First-principles data

orthorhombic-I HfO₂ / DFT-r2SCAN / rms displacement at 298 K (Hf, a) 0.051 Å / rms displacement at 298 K (Hf, b) 0.052 Å / rms displacement at 298 K (Hf, c) 0.050 Å / rms displacement at 298 K (O, a) 0.068 Å / rms displacement at 298 K (O, b) 0.066 Å / rms displacement at 298 K (O, c) 0.065 Å
Ca₂Cu₂HfS₅ [C2/m, No. 12] / DFT-r2SCAN / rms displacement at 298 K (Hf, a) 0.092 Å / rms displacement at 298 K (Hf, b) 0.084 Å / rms displacement at 298 K (Hf, c) 0.092 Å / rms displacement at 298 K (S, a) 0.092 Å / rms displacement at 298 K (S, b) 0.089 Å / rms displacement at 298 K (S, c) 0.096 Å
Zr₂Al₄C₅ [R3̄m, No. 166] / DFT-r2SCAN / rms displacement at 298 K (Zr, c) 0.055 Å / rms displacement at 298 K (Zr, perpendicular to c) 0.053 Å / rms displacement at 298 K (Al, c) 0.061 Å / rms displacement at 298 K (Al, perpendicular to c) 0.063 Å / rms displacement at 298 K (C, c) 0.061 Å / rms displacement at 298 K (C, perpendicular to c) 0.061 Å
AlSiS [R3̄m, No. 166] / r2SCAN+rVV10 / rms displacement at 298 K (Al, c) 0.104 Å / rms displacement at 298 K (Al, perpendicular to c) 0.093 Å / rms displacement at 298 K (Si, c) 0.101 Å / rms displacement at 298 K (Si, perpendicular to c) 0.088 Å / rms displacement at 298 K (S, c) 0.109 Å / rms displacement at 298 K (S, perpendicular to c) 0.089 Å
CuMnGeS₄ [Imma, No. 74] / DFT-r2SCAN / rms displacement at 298 K (Cu, a) 0.109 Å / rms displacement at 298 K (Cu, b) 0.101 Å / rms displacement at 298 K (Cu, c) 0.103 Å / rms displacement at 298 K (Mn, a) 0.084 Å / rms displacement at 298 K (Mn, b) 0.088 Å / rms displacement at 298 K (Mn, c) 0.079 Å
Mn₅CrO₁₂ [C2/m, No. 12] / r2SCAN+U+rVV10 / rms displacement at 298 K (Mn, a) 0.056 Å / rms displacement at 298 K (Mn, b) 0.055 Å / rms displacement at 298 K (Mn, c) 0.087 Å / rms displacement at 298 K (Cr, a) 0.061 Å / rms displacement at 298 K (Cr, b) 0.058 Å / rms displacement at 298 K (Cr, c) 0.104 Å
ZnCoO₃ [C2/c, No. 15] / r2SCAN+U / rms displacement at 298 K (O, a) 0.086 Å / rms displacement at 298 K (O, b) 0.078 Å / rms displacement at 298 K (O, c) 0.073 Å
NaEr(SO₄)₂ [P2₁/m, No. 11] / DFT-r2SCAN / rms displacement at 298 K (S, a) 0.084 Å / rms displacement at 298 K (S, b) 0.085 Å / rms displacement at 298 K (S, c) 0.088 Å / rms displacement at 298 K (O, a) 0.112 Å / rms displacement at 298 K (O, b) 0.116 Å / rms displacement at 298 K (O, c) 0.114 Å
La₃FeAlS₇ [P6₃, No. 173] / DFT-r2SCAN / rms displacement at 298 K (La, c) 0.106 Å / rms displacement at 298 K (La, perpendicular to c) 0.092 Å / rms displacement at 298 K (Fe, c) 0.101 Å / rms displacement at 298 K (Fe, perpendicular to c) 0.112 Å / rms displacement at 298 K (Al, c) 0.082 Å / rms displacement at 298 K (Al, perpendicular to c) 0.098 Å
CuAlSeS [I2₁2₁2₁, No. 24] / DFT-r2SCAN / rms displacement at 298 K (Se, a) 0.094 Å / rms displacement at 298 K (Se, b) 0.089 Å / rms displacement at 298 K (Se, c) 0.092 Å / rms displacement at 298 K (S, a) 0.090 Å / rms displacement at 298 K (S, b) 0.091 Å / rms displacement at 298 K (S, c) 0.093 Å
NiSn₂F₆ [P3̄, No. 147] / r2SCAN+U+rVV10 / rms displacement at 298 K (Ni, c) 0.139 Å / rms displacement at 298 K (Ni, perpendicular to c) 0.092 Å / rms displacement at 298 K (Sn, c) 0.133 Å / rms displacement at 298 K (Sn, perpendicular to c) 0.131 Å / rms displacement at 298 K (F, c) 0.139 Å / rms displacement at 298 K (F, perpendicular to c) 0.133 Å
Ba₂Ag(BO₃)₂ [C2/m, No. 12] / DFT-r2SCAN / rms displacement at 298 K (B, a) 0.112 Å / rms displacement at 298 K (B, b) 0.078 Å / rms displacement at 298 K (B, c) 0.093 Å / rms displacement at 298 K (O, a) 0.127 Å / rms displacement at 298 K (O, b) 0.093 Å / rms displacement at 298 K (O, c) 0.120 Å
CaFeOSe [Pnma, No. 62] / DFT-r2SCAN / rms displacement at 298 K (Ca, a) 0.092 Å / rms displacement at 298 K (Ca, b) 0.091 Å / rms displacement at 298 K (Ca, c) 0.110 Å / rms displacement at 298 K (Fe, a) 0.103 Å / rms displacement at 298 K (Fe, b) 0.101 Å / rms displacement at 298 K (Fe, c) 0.110 Å
Ba4BiSbO [I4mm] / r2SCAN+rVV10 / rms displacement at 298 K (Ba, c) 0.121 Å / rms displacement at 298 K (Ba, perpendicular to c) 0.119 Å / rms displacement at 298 K (Bi, c) 0.104 Å / rms displacement at 298 K (Bi, perpendicular to c) 0.117 Å / rms displacement at 298 K (Sb, c) 0.102 Å / rms displacement at 298 K (Sb, perpendicular to c) 0.109 Å
PbBrCl [Pnma, No. 62] / r2SCAN+rVV10 / rms displacement at 298 K (Pb, a) 0.161 Å / rms displacement at 298 K (Pb, b) 0.156 Å / rms displacement at 298 K (Pb, c) 0.151 Å / rms displacement at 298 K (Br, a) 0.129 Å / rms displacement at 298 K (Br, b) 0.141 Å / rms displacement at 298 K (Br, c) 0.129 Å
BiSF [Pnma, No. 62] / r2SCAN+rVV10 / rms displacement at 298 K (Bi, a) 0.114 Å / rms displacement at 298 K (Bi, b) 0.100 Å / rms displacement at 298 K (Bi, c) 0.119 Å / rms displacement at 298 K (S, a) 0.096 Å / rms displacement at 298 K (S, b) 0.088 Å / rms displacement at 298 K (S, c) 0.094 Å
BaNi₂(AsO₄)₂ [R3̄, No. 148] / r2SCAN+U / rms displacement at 298 K (Ba, c) 0.116 Å / rms displacement at 298 K (Ba, perpendicular to c) 0.100 Å / rms displacement at 298 K (Ni, c) 0.087 Å / rms displacement at 298 K (Ni, perpendicular to c) 0.066 Å / rms displacement at 298 K (As, c) 0.075 Å / rms displacement at 298 K (As, perpendicular to c) 0.064 Å
BaAl₄As₂O₁₂ [I4/m, No. 87] / DFT-r2SCAN / rms displacement at 298 K (O, c) 0.058 Å / rms displacement at 298 K (O, perpendicular to c) 0.066 Å
TaNiB₂ [Pnma, No. 62] / DFT-r2SCAN / rms displacement at 298 K (B, a) 0.062 Å / rms displacement at 298 K (B, b) 0.059 Å / rms displacement at 298 K (B, c) 0.062 Å
K₂PdSe₂ [Immm, No. 71] / r2SCAN+rVV10 / rms displacement at 298 K (Se, a) 0.097 Å / rms displacement at 298 K (Se, b) 0.092 Å / rms displacement at 298 K (Se, c) 0.140 Å
orthorhombic perovskite LaGaO₃ / DFT-r2SCAN / rms displacement at 298 K (La, a) 0.073 Å / rms displacement at 298 K (La, b) 0.069 Å / rms displacement at 298 K (La, c) 0.069 Å / rms displacement at 298 K (Ga, a) 0.058 Å / rms displacement at 298 K (Ga, b) 0.059 Å / rms displacement at 298 K (Ga, c) 0.058 Å
AgNiF3 [Cmcm] / r2SCAN+U / rms displacement at 298 K (F, a) 0.109 Å / rms displacement at 298 K (F, b) 0.115 Å / rms displacement at 298 K (F, c) 0.107 Å
Ba₂SrO₃ [Immm, No. 71] / DFT-r2SCAN / rms displacement at 298 K (Ba, a) 0.093 Å / rms displacement at 298 K (Ba, b) 0.091 Å / rms displacement at 298 K (Ba, c) 0.094 Å / rms displacement at 298 K (Sr, a) 0.087 Å / rms displacement at 298 K (Sr, b) 0.099 Å / rms displacement at 298 K (Sr, c) 0.085 Å
Ca2MgBi2 [Cmc21] / r2SCAN+rVV10 / rms displacement at 298 K (Ca, a) 0.116 Å / rms displacement at 298 K (Ca, b) 0.131 Å / rms displacement at 298 K (Ca, c) 0.171 Å / rms displacement at 298 K (Mg, a) 0.110 Å / rms displacement at 298 K (Mg, b) 0.122 Å / rms displacement at 298 K (Mg, c) 0.139 Å